Simulation summary

A 2D form of As<sub>4</sub>P<sub>3</sub>Br<sub>3</sub> was studied in revTPSS (remark: doubtful), where its conduction band minimum below the vacuum level equals 4.5 eV.
Within GGA-PBEsol, SiSn [P3m1] (-1.5% isotropic strain within the (0001) plane) is found to have an elastic strain energy of 6.018 meV/atom and an average in-plane stress (tensile positive) of -2.320 GPa.
Mg<sub>2</sub>Co<sub>3</sub>Cu<sub>3</sub>C<sub>2</sub> [P-4m2] (at a pressure of 5 GPa) was studied in r²SCAN, where its lattice parameter a equals 3.795 Å, its cell length c equals 7.538 Å, its density equals 6.731 g/cm^3, its mean distance to the closest neighbouring atom equals 2.036 Å, its shortest bond length from Mg to its first coordination sphere equals 2.600 Å and its longest Mg bond length in the first coordination shell equals 2.751 Å.
ScBiAl<sub>2</sub>O<sub>6</sub> [R3] (uniaxial strain ε = +1.6% along [1-100]) was studied in GGA-PBE, where its lattice parameter a equals 5.328 Å, its cell length c equals 13.33 Å, its density equals 6.208 g/cm^3, its mean distance to the closest neighbouring atom equals 1.972 Å, its shortest bond length from O to its first coordination sphere equals 1.881 Å and its longest O bond length in the first coordination shell equals 2.360 Å.